Computed values

With r2SCAN+D3(BJ), we obtain for orthorhombic SnO2(0 0 1) in Pnma (11.3 Å thick film) an electron affinity (EA) of 6.40 eV. Experiment gives SnO2 (P42/mnm) an electron affinity of 4.8 eV.
With hybrid DFT (HSE06), we obtain for tetragonal CaB2C2(1 0 0) in I4/mcm (10.7 Å thick film) an electron affinity (EA) of 3.58 eV.
With WC, we obtain for tetragonal TaZrScO6(1 0 0) in P42nm (9.6 Å thick film) an electron affinity (EA) of 3.96 eV.
Calculations on orthorhombic SrO3(1 0 0) in Aea2 (11.7 Å thick film) with optB88-vdW yield an electron affinity (EA) of 1.83 eV.